DFT results

PBEsol gives the Al_3 cluster on α-cristobalite SiO$_{2}$(101) (2.4 OSiMe3/nm², 2.4 OH/nm²) (unreacted with the surface) (remark: the same calculation in r2SCAN+rVV10 missed its lab check; may include a change of the surface itself; an atom lies within the surface; rests on an intact structure that is metastable against reacting with the surface; the flat form isn't level) a relative energy of the upright or heaped isomer with respect to the flat-lying isomer of -0.18 eV.

HSE06+D3(BJ)//r2SCAN+rVV10 gives a 2-atom Bi cluster on Si(111), with one CH3 on each top Si atom (unreacted with the surface) (remark: the same calculation in r2SCAN+rVV10 missed its lab check) a relative energy of the upright or heaped isomer with respect to the flat-lying isomer of 0.12 eV.